Q: What does DFT (LDA) give for Mn2CoAl (F-43m) (remark: doubtful)?
A: The highest spin moment of any atom is 2.633 μ_B.

Task: estimate the DFT (r2SCAN) result for In₂AlP₃(010) surface (#36) (d_slab = 10.5 Å).
Answer: surface formation energy 0.66 J m⁻²

Q: What does DFT-PBEsol give for Sr substituting for La in CaLa2CoO6 (R-3) (1 in 8)?
A: The ΔE_sub is 2.57 eV.

Task: estimate the DFT-PBEsol result for BaCo₂B₂ (#139).
Answer: bulk modulus B 106 GPa

Q: What does r2SCAN+SOC give for zirconium substituting for titanium (next to 3 Se and 3 Te) in Ti₂Pd₃Te₈Se₂ (#156) (substituted fraction x = 1/6)?
A: The electronic DOS in a window of about ±0.4 eV centered on the Fermi energy is 0.545 states/eV per atom.

Q: What does HSE06+D3(BJ) give for a neutral tellurium-on-bismuth antisite in MgBi₂Te₄ (#166) (28-atom supercell, referenced to the pure elements) (remark: doubtful: it includes the strain energy of another functional's geometry)?
A: The E_f is 1.70 eV.

Q: What does MACE-MPA-0 (machine-learned potential) give for phosphorus substituting for selenium (next to 4 Zn) in HgZn₃Se₂Te₂ (#156) (substituted fraction x = 1/8)?
A: The ΔE_sub is 1.16 eV.

Q: What does TM give for tin substituting for gallium (site 1 of 3) in Ca₂IrPd₃Ga₄ (#21) (substituted fraction x = 1/12)?
A: The electronic DOS in a window of about ±0.4 eV centered on the Fermi energy is 0.437 states/eV per atom.

Q: What does DFT (r2SCAN) give for the (010) surface of In5N2P3 (Cm) (5.8 Å film)?
A: The calculated energy gap is 0.98 eV.

Task: estimate the SevenNet-0+D3(BJ) (machine-learned potential) result for RbAlS2 (Ama2).
Answer: isotropic shear modulus μ (Hill approximation) 4.24 GPa, isotropic Young's modulus in the Voigt–Reuss–Hill (VRH) scheme 11.41 GPa, ν (Hill average) 0.344, polycrystalline longitudinal elastic wave velocity vl 2.724 km/s, shear sound speed (polycrystalline) 1.329 km/s and θD from the mean sound velocity 142.3 K

Q: What does PET-OMat-S (machine-learned potential) give for a neutral tellurium monovacancy (site 2 of 7) in HgZn₇SeTe₇ (#6) (32-atom supercell, referenced to the pure elements)?
A: The E_f is 2.80 eV.

Task: estimate the r2SCAN+D3(BJ)-ATM result for Sn₃Se₄(110) surface (#12) (d_slab = 3.8 Å).
Answer: surface formation energy 0.40 J m⁻²

Task: estimate the MS0 result for BaCu₄P₂(110) surface (#12) (d_slab = 7.6 Å).
Answer: electronic DOS in a window of about ±0.2 eV centered on the Fermi energy 0.273 states/eV per atom

Q: What does DFT (r2SCAN) give for In substituting for Zn in Sr3CoZnO6 (R-3c) (1 in 4)?
A: The M_tot per cell is 3 μ_B and the highest spin moment of any atom is 0.707 μ_B.

Task: estimate the PBEsol+DMFT result for a neutral nickel monovacancy in VNiGa (#107) (27 atoms/cell).
Answer: largest local d moment surviving at long times in the paramagnet 0.372 μ_B and largest instantaneous d-shell magnetic moment 1.955 μ_B

Task: estimate the DFT (r2SCAN) result for nickel substituting for iron in strontium iron niobate (#225) (substituted fraction x = 1/4) (remark: not the ground state).
Answer: M_tot per cell 16 μ_B and highest spin moment of any atom 3.963 μ_B